First-principles data

Formula	Symmetry	Functional	Result
Sc2CoP	Amm2	DFT-r2SCAN	formation energy -0.96 eV per atom
Ta-Ir-Cu compound Ta19Ir18Cu3	P4/nmm, tetragonal	DFT-r2SCAN	total magnetic moment per atom 0.00 μB/atom
BaTmCuFeO5	P4mm, tetragonal	r²SCAN+U	formation energy -2.52 eV per atom
lanthanum copper oxide (LaCu3O6)	R-3, rhombohedral	DFT-r2SCAN	formation energy -1.31 eV per atom